Computed values

According to rev-vdW-DF2, CH3OH(ads) → CH3(ads) + OH(ads) on Mo(321) at an acac precoverage of 1.8 nm⁻² (1.67 nm² cell, acac: acetylacetonate) (remark: the layer has a lower arrangement that the search missed; the program warned about an electronic state) has a C-O bond length in the transition state (breaking bond) of 2.01 angstrom, a TS imaginary mode frequency with a frozen slab (absolute value) of 488 cm⁻¹, a q_ads(TS), net Bader charge of -0.35 e and a zero-point vibrational energy correction to the forward reaction barrier of -0.12 eV.
At the rev-vdW-DF2 level, the loss of one O atom from adsorbed CF3C(O)2CC(CF3)O to the Rh(100) surface, leaving CF3C(O)CC(CF3)O* and O* shows a C-O bond length in the transition state (breaking bond) of 2.04 angstrom, a TS imaginary mode frequency with a frozen slab (absolute value) of 213 cm⁻¹, a q_ads(TS), net Bader charge of -1.60 e and a zero-point vibrational energy correction to the forward reaction barrier of -0.03 eV.